Computed values

Task: estimate the harmonic transition-state theory on rev-vdW-DF2 result for Al(acac)I* → AlI* + acac* on the Al/Co-terminated CoAl(110) surface (acac: acetylacetonate) (remark: this method missed its lab check on barriers; the saddle has no imaginary mode on a rigid slab; DFT didn't follow the whole path).
Answer: log10 of the backward rate constant in s⁻¹ (300 °C, per site at unit coverages) 10.4

Task: estimate the PBEsol ΔSCF on r2SCAN+rVV10 geometries result for an O atom (in C5MoO5; bonded to C, and to W of the surface) of the adsorbed product of the step Mo(CO)6 → Mo(CO)5* + CO* on bare W(110) slab (adsorption density 0.88 nm⁻²) (remark: not checked against measurements; the product may have lower forms).
Answer: core-level O 1s binding-energy shift (relative to O bonded to C in gaseous hexacarbonylmolybdenum, after adding the adsorbate-free surface's work function) -3.98 eV

Q: What does binary-encounter-Bethe (BEB) theory on Hartree-Fock orbitals with an ωB97M-V threshold give for gaseous CS2 (name: carbon disulfide)?
A: The peak total electron-impact ionization cross section is 8.39 Å².

Q: What does r2SCAN+rVV10 give for the monoclinic P21/c phase of HfO2 with 1.56% of the O atoms removed for charge compensation and 6.25% of the cations replaced by Al, layer by layer, in adjacent cation planes normal to the b axis of the ferroelectric phase (variable-cell relaxation to zero stress, Hf30Al2O63 supercell)?
A: The effective coordination number of Al is 4.6, the mean bond length of Al is 1.887 Å, the effective coordination number of Hf is 6.5, the mean bond length of Hf is 2.117 Å, the effective coordination number of O is 3.3 and the mean bond length of O is 2.102 Å.

Task: estimate the a mean-field microkinetic model on r2SCAN+rVV10//rev-vdW-DF2 (worse than guessing on published processes) result for thermal ALD of Ir on Ir(111) using CpIr(COD) and HCHO (doses: 10 Pa for 2 s then 100 Pa for 10 s, with 5 s purges, cod: 1,5-cyclooctadiene) (remark: this model missed its lab check; the model has no sink for the precursor's carbon, so any that stays limits growth; no growth of Ir, with solid C favoured; that may be false, as this functional puts deposition too far uphill).
Answer: net Ir growth per cycle (100 °C) 0.00 atoms/nm², net Ir growth per cycle (200 °C) 0.00 atoms/nm² and net Ir growth per cycle (400 °C) 0.00 atoms/nm²

Q: What does DFT-LDA give for w-Al0.67Sc0.33N:Y with Y at 8.33% of cation sites ((0001) film, in-plane biaxial strain -2%, a single quasi-random Al28Sc16Y4N48 configuration) (remark: the same calculation in HSE06 missed its lab check)?
A: The calculated band gap (counting any defect levels) is 3.08 eV.

Task: estimate the binary-encounter-Bethe (BEB) theory on Hartree-Fock orbitals with an ωB97M-V threshold result for gaseous V(OMe)3 (name: trimethoxovanadium) (remark: not checked against measurements; Hartree-Fock's electronic state may differ from DFT's).
Answer: total electron-impact ionization cross section at 8 eV 0.0329 Å², total electron-impact ionization cross section at 10 eV 0.211 Å², total electron-impact ionization cross section at 12 eV 0.441 Å², total electron-impact ionization cross section at 15 eV 1.69 Å², total electron-impact ionization cross section at 20 eV 4.63 Å² and total electron-impact ionization cross section at 30 eV 9.68 Å²

Q: What does r2SCAN meta-GGA give for wurtzite AlN with In on 4.17% of the cation sites and Gd on 4.17% of the cation sites (stress-free, one quasi-random Al44In2Gd2N48 cell) (remark: the same calculation in r2SCAN+rVV10 missed its lab check)?
A: The electromechanical coupling kt² is 6.5 %.

Q: What does HSE06 hybrid DFT give for HfMo2 (space group P6_3/mmc, No. 194) (r2SCAN-relaxed structure)?
A: The ballistic conductance per area (across the (0001) plane) is 0.390 ×10¹⁵ S/m², the ballistic conductance per area (across the (10-10) plane) is 0.454 ×10¹⁵ S/m², the ballistic conductance per area (across the (11-20) plane) is 0.457 ×10¹⁵ S/m² and the ballistic conductance per area (across the (10-11) plane) is 0.461 ×10¹⁵ S/m².

Task: estimate the PBEsol on r2SCAN+rVV10 geometries result for a Pca2_1 HfO2 (111) slab in vacuum (5 cation layers) (polar along c, each face carrying 4 H2O per 45 Å² surface cell) (remark: not checked against measurements; some molecules are loosely bound and turn easily; sensitive to the arrangement of H).
Answer: vacuum level at the polarization's positive face minus that at its negative face -1.53 eV

Q: What does harmonic transition-state theory on r2SCAN+rVV10//rev-vdW-DF2 give for the reaction Al(CH3CH(CH2)CH3)Br* → AlBr* + CH3CH(CH2)CH3* on Al/Sc-terminated Al3Sc(111) (remark: the same calculation in rev-vdW-DF2 missed its lab check on barriers)?
A: The log10 of the forward rate constant in s⁻¹ (200 °C) is -0.1, the log10 of the forward rate constant in s⁻¹ (300 °C) is 2.1, the log10 of the forward rate constant in s⁻¹ (400 °C) is 3.7 and the log10 of the backward rate constant in s⁻¹ (300 °C, per site at unit coverages) is 5.1.

Q: What does optB86b-vdW on r2SCAN geometries give for dissolved Ta in MoSi2 (space group I4/mmm) (rich limits set by the pure elements or spontaneous vacancies, ignoring other compounds) (remark: not checked against measurements; may not be converged with the cell's size; this route is in doubt)?
A: The equilibrium activation energy of diffusion as an interstitial, from its most stable site (Mo-rich) is 8.21 eV and the equilibrium activation energy of diffusion as an interstitial, from its most stable site (Si-rich) is 9.59 eV.

Task: estimate the RPBE//rev-vdW-DF2 result for the reaction Ti(N(CH3)2)2(HCl)NCl* → Ti(N(CH3)2)2NCl* + HCl* on N/Ti-terminated TiN(100) (remark: the barrier may be far too high, as the path may not begin at the reactant's lowest pose; a reactant or product has no intact minimum).
Answer: activation barrier from the adsorbed reactant 0.19 eV

Task: estimate the transition-state theory with Eckart tunneling on PW6B95-D3(BJ)//ωB97X-D3(BJ) result for the homogeneous gas reaction Ga(C2H5)3 + OH → Ga(C2H4)(C2H5)2 + H2O (abstraction route) (remark: in ωB97M-V at 300 °C it's limited by collisions, so only an upper bound; overstated, as the saddle lies below the reactants).
Answer: log10 of the rate constant in cm³ molecule⁻¹ s⁻¹ (100 °C, high-pressure limit) -9.2, log10 of the rate constant in cm³ molecule⁻¹ s⁻¹ (200 °C, high-pressure limit) -9.2, log10 of the rate constant in cm³ molecule⁻¹ s⁻¹ (300 °C, high-pressure limit) -9.2 and log10 of the rate constant in cm³ molecule⁻¹ s⁻¹ (400 °C, high-pressure limit) -9.1

Q: What does CCSD(T)//PBE0-D3(BJ) give for the gas-phase reaction TaCl4(NEtMe) → TaCl4 + NEtMe (remark: not checked against measurements)?
A: The bond dissociation enthalpy at 298 K is 320.4 kJ/mol.

Task: estimate the RPBE on r2SCAN geometries result for Cu on O's site in IrO2 (space group P42/mnm) (rich limits set by the pure elements or spontaneous vacancies, ignoring other compounds) (remark: not checked against measurements; a structure wasn't relaxed in its final electronic state).
Answer: solution energy (Ir-rich, Cu from bulk Cu) 3.40 eV and solution energy (O-rich, Cu from bulk Cu) 4.32 eV

Task: estimate the HISS result for an interstitial O2 molecule in amorphous In-Ga-Zn oxide (In:Ga:Zn = 2:1:1) (remark: a learned potential made the glass; not checked against measurements, and a related check on crystals missed).
Answer: standard deviation over sites beside voids of the transition level (0/-2) 0.33 eV, standard deviation over sites beside voids of the transition level (0/-1) 0.36 eV and standard deviation over sites beside voids of the transition level (-1/-2) 0.44 eV

Q: What does CCSD(T)//PBE0-D3(BJ) give for the gas-phase reaction MoO2(acac)2 → MoO2(CH3C(O)CHC(CH2)O) + Hacac (Hacac: acetylacetone (enol), acac: acetylacetonate) (remark: not checked against measurements)?
A: The reaction enthalpy at 298 K is 200.1 kJ/mol.

Q: What does HSE06+rVV10 on r2SCAN+rVV10 geometries give for one Fe atom on free-standing pristine monolayer 1T-SnS2 (remark: not checked against measurements; assumes that the spin changes freely)?
A: The barrier to pass through the sheet from where it lands is 2.47 eV.

Q: What does PBE0-D3(BJ)//ωB97X-D3(BJ) give for the gas-phase dissociative electron attachment e⁻ + ZnCl(OtBu) → ZnCl⁻ + OtBu (remark: not checked against measurements)?
A: The thermochemical threshold energy at 0 K is 1.38 eV.

Task: estimate the r2SCAN meta-GGA result for interstitial H near the strained-Si0.5Ge0.5/Si(001) interface (pseudomorphic) (8.1 Å into the Si0.5Ge0.5 from interface 1, bonded to 1 Ge + 1 Si at charge +1, bonded to 1 Si at charge -1, Fermi level at the VBM of Si0.5Ge0.5, against H2 molecules) (remark: one site in one model; not checked against measurements).
Answer: formation energy (charge +1) 1.50 eV, formation energy (charge 0) 1.81 eV and formation energy (charge -1) 1.62 eV

Q: What does harmonic transition-state theory on r2SCAN+rVV10//rev-vdW-DF2 give for the reaction MoH2Cp2* + H* → MoH2(Cp)* + CpH* on Mo(110) precovered with 4.6 H per nm² (1.75 nm² of surface per periodic cell) (remark: the same calculation in rev-vdW-DF2 missed its lab check on clean surfaces' barriers; the barrier may be too low, as DFT didn't follow the whole path; DFT didn't follow the whole path; may be too fast, as any rise to the separated fragments isn't counted)?
A: The log10 of the forward rate constant in s⁻¹ (200 °C, per site at unit coverages) is -1.5, the log10 of the forward rate constant in s⁻¹ (300 °C, per site at unit coverages) is 1.0 and the log10 of the forward rate constant in s⁻¹ (400 °C, per site at unit coverages) is 2.8.

Q: What does HSE06 hybrid DFT give for wurtzite GaN with Be on 12.5% of the cation sites and compensating vacancies on 4.17% of the N sites (stress-free, one quasi-random Ga42Be6N46 cell, single domain) (remark: not checked against measurements)?
A: The piezoelectric constant e33 is 0.72 C/m², the piezoelectric constant e31 is -0.40 C/m², the piezoelectric constant e15 is -0.26 C/m² and the piezoelectric constant e31,f of a clamped film is -0.58 C/m².

Q: What does optB88-vdW//r2SCAN+rVV10 give for the reaction C3H9Si* + NH3 → C3H11NSi + H* at a full inhibitor layer of (dimethylamino)trimethylsilane (bound by SiMe3(NMe2) + H* → SiC3H9* + C2H7N; 0.7 per nm²) on methyl-functionalized amorphous SiO2 (model of SiOCH) with 2.8 Si-CH3/nm² and 1.4 OH/nm² (cell footprint 1.45 nm²) (remark: r2SCAN+rVV10 missed its lab check on layers' densities and losses; one patch of a glass that a learned potential made; the slab may have a lower form)?
A: The activation barrier (from the adsorbed state) is 1.39 eV, the transition-state energy (relative to the separated reactants) is 0.95 eV, the reaction energy (from the separated reactants to the adsorbed products) is 0.12 eV, the reaction energy (from the separated reactants to the separated products) is 1.12 eV and the desorption energy of the gaseous product is 1.00 eV.